intrinsic stacking fault lying in the (111) plane of random substitutional fcc Cu0.5Pd0.5, no solute redistribution by r2SCAN (remark: this method missed its lab check) -> specific fault energy 75.5 mJ/m²
reaction MoH2Cp2(g) + 10 NH3(g) → Mo(s) + 10 HCN(g) + 16 H2(g) by r2SCAN+rVV10//rev-vdW-DF2 (remark: this method missed its lab check, putting depositions too far uphill) -> reaction energy without zero-point or thermal corrections 22.68 eV, thermodynamic driving force as ΔG of reaction at 200 °C, each gas at 1 bar 9.47 eV, thermodynamic driving force as ΔG of reaction at 300 °C, each gas at 1 bar 7.44 eV, thermodynamic driving force as ΔG of reaction at 400 °C, each gas at 1 bar 5.38 eV
a free-standing (100) film of 10 cation layers cut from α-PbO2-type (Pbcn) SnO2, indexed on a 4.7 × 5.7 × 5.2 Å cell, bare by r2SCAN+rVV10 (remark: not checked against measurements) -> average metal–oxygen bond distance for surface O bonded to 2 cations 1.98 Å, mean QTAIM charge of surface O with 2 nearest-neighbour cations -1.15 e, average metal–oxygen bond distance for surface O bonded to 3 cations 2.04 Å, mean QTAIM charge of surface O with 3 nearest-neighbour cations -1.30 e
the aqueous conversion of [Cu(NH2OH)(OH)(H2O)3]⁺ (square pyramidal, doublet, ligand bound by 1 amine N, protonated at O on N) to [Cu(NH2OH)(OH)(H2O)4]⁺ (octahedral, doublet, ligand bound by 1 amine N, protonated at O on N), balanced by liquid water; ligand, in any protonation state: hydroxylamine by PBE0-D3(BJ)/SMD//B3LYP-D4 with no outer waters (remark: not checked against measurements) -> standard Gibbs energy change at 25 °C 4.3 kJ/mol
gas-phase reaction GeCl3(Me-amd) → GeCl3 + Me-amd, Me-amd: N,N'-dimethylacetamidinato by a collision-limit estimate on CCSD(T)//PBE0-D3(BJ) (remark: not checked against measurements; the program warned about an electronic state) -> upper bound on log10(k∞/s⁻¹) at 200 °C -18.5, upper bound on log10(k∞/s⁻¹) at 300 °C -11.8, upper bound on log10(k∞/s⁻¹) at 400 °C -7.0
the reaction SiCl2* → SiCl* + Cl* on Ni/Si-terminated NiSi(010) (axes b < a < c) by rev-vdW-DF2 (remark: the surface itself rearranges) -> length of the breaking Si-Cl bond in the transition state 2.30 Å, imaginary frequency of the transition state (magnitude, rigid slab) 43 cm^-1, q_ads(TS), net Bader charge -0.14 e, zero-point energy contribution to the forward activation barrier -0.02 eV
gaseous Cp, name: cyclopentadienyl radical by PBE0-D3(BJ)//ωB97X-D3(BJ) (remark: not checked against measurements) -> ionization energy without geometry relaxation 8.37 eV, electron affinity (vertical) 1.55 eV, vertical detachment energy of the anion 1.92 eV
indium gallium zinc oxide in P2/m, No. 10, N(O), cation-ordered structure, O site coordinated by 3 In + 1 Zn (mean distance 2.12 Å), total magnetic moment 0 μB for q = +5 and 1 μB for q = +4 by r2SCAN (remark: it has rearranged away from the named sites; a lower electronic state was found; an unsure charge correction; one charge would lose its carrier to a band; such barriers missed their lab check, and real ones can be far lower) -> Marcus barrier for conduction-band electron capture by the +5 charge state 0.42 eV, classical activation energy for hole capture at charge +4, from the CC diagram 0.80 eV, hole capture barrier from Marcus theory (initial charge state +4) 0.77 eV
C-type yttrium sesquioxide, Zr(Y), minimum-energy configuration at every charge state by HSE06 (remark: the supercell may bias an open shell's anisotropy; not checked against measurements) -> P_min (q = 0), lowest principal value of the elastic dipole tensor P_ij (P > 0 for expansion) -6.3 eV, middle principal value of the elastic dipole tensor P_ij at q = 0 (positive = expands the crystal) -3.6 eV, elastic dipole tensor, max. principal value (q = 0, > 0 for expansion) -3.6 eV
gas-phase reaction Sn(NH2)4 → Sn(NH2)3 + NH2 by a collision-limit estimate on ωB97M(2)//PBE0-D3(BJ) (remark: not checked against measurements) -> upper bound on log10(k∞/s⁻¹) at 200 °C -15.9, upper bound on log10(k∞/s⁻¹) at 300 °C -9.9, upper bound on log10(k∞/s⁻¹) at 400 °C -5.7
clean (0001) surface of β-Si3N4, surface Si atom (bonded to 3 N, and to O of the adsorbate; 0.2 Å below the adsorbate-free surface's top heavy atom) beside reacted H2O (split into OH (on Si) and H (on N)), areal coverage of 0.67 per square nanometer by r2SCAN on r2SCAN+rVV10 geometries (remark: the surface is metastable, as it has a lower form; other products may be lower) -> ground-state q_Bader(Si) 3.12 e, Bader charge on core-ionised Si, counting the hole's positive charge 3.15 e
amorphous oxide of Ga and Zn in the atomic ratio 2:1, Zn atom (bonded to 4 O; 3.54 Å from the defect) at interstitial H (charge -1; as H on metal; nearest metals Zn at 1.7 Å, Zn at 1.8 Å, Zn at 1.9 Å, Ga at 3.1 Å and Ga at 3.5 Å) by HSE06 on r2SCAN geometries (remark: such values missed their lab check; a learned potential made the glass; usually not the lowest form at this charge; includes a lasting rearrangement of the glass) -> ⁶⁷Zn quadrupolar coupling constant C_Q 9.3 MHz